Calculated properties

formula  symmetry  theory  mean distance from the La site to its 16 nearest neighbours [Å]
Ga₈LaSr  #12  GGA-PBEsol  3.376